Simulation summary

At the r2SCAN with half a core hole level, an O atom (neighbours In at 2.11 Å (which has 5 O), In at 2.25 Å (6 O), In at 2.27 Å (6 O), In at 2.39 Å (6 O)) in melt-quenched amorphous InGaZnO$_{4}$ (quench rate 270 K/ps) (pristine structure from quench run 3, 1 eV line broadening, absolute energy scale set by the measured peak of ZnO) (remark: such values missed their lab check; a learned potential made the glass) shows an onset of the O K-edge absorption (where the cross-section reaches 0.25 Mb) of 531.18 eV, a centroid of the O K-edge absorption (over 528 to 548 eV) of 537.98 eV, a peak energy of the O K-edge absorption (1st of 3 peaks) of 533.0 eV, a peak energy of the O K-edge absorption (2nd of 3 peaks) of 537.6 eV and a peak energy of the O K-edge absorption (3rd of 3 peaks) of 545.3 eV.